DFT results

PBEsol+DMFT gives CsRbZnFeH6 (P3m1) a maximum dynamically screened moment of a d shell in the paramagnetic state of 0.058 Bohr magnetons and an instantaneous d-shell moment (maximum over sites) of 1.302 Bohr magnetons.
PBEsol+DMFT gives NbPt2SSe5 (P3m1) a maximum dynamically screened moment of a d shell in the paramagnetic state of 0.323 Bohr magnetons, an instantaneous d-shell moment (maximum over sites) of 1.718 Bohr magnetons and a quasiparticle mass enhancement of 1.188.
PBEsol+DMFT gives Y2CoPt (P4/mmm) (on the lattice of Y2CoNi) a maximum dynamically screened moment of a d shell in the paramagnetic state of 0.612 Bohr magnetons, an instantaneous d-shell moment (maximum over sites) of 1.535 Bohr magnetons and a quasiparticle mass enhancement of 1.977.
PBEsol+DMFT predicts that Co2N (Pbcn) has a maximum dynamically screened moment of a d shell in the paramagnetic state of 0.300 Bohr magnetons, an instantaneous d-shell moment (maximum over sites) of 1.542 Bohr magnetons and a quasiparticle mass enhancement of 1.631.
PBEsol+DMFT gives BaCoO2 (Cmme) a maximum dynamically screened moment of a d shell in the paramagnetic state of 2.862 Bohr magnetons and an instantaneous d-shell moment (maximum over sites) of 2.891 Bohr magnetons.
PBEsol+DMFT gives Cr3RuAl4 (P4/mmm) a maximum dynamically screened moment of a d shell in the paramagnetic state of 3.256 Bohr magnetons and an instantaneous d-shell moment (maximum over sites) of 3.539 Bohr magnetons.
PBEsol+DMFT predicts that Co3Ni (R-3m) (+3% biaxial strain in the (0001) plane) has a maximum dynamically screened moment of a d shell in the paramagnetic state of 0.873 Bohr magnetons, an instantaneous d-shell moment (maximum over sites) of 1.649 Bohr magnetons and a quasiparticle mass enhancement of 2.312.
PBEsol+DMFT predicts that VCo2Al (P4/mmm) has a maximum dynamically screened moment of a d shell in the paramagnetic state of 0.602 Bohr magnetons, an instantaneous d-shell moment (maximum over sites) of 1.938 Bohr magnetons and a quasiparticle mass enhancement of 1.843.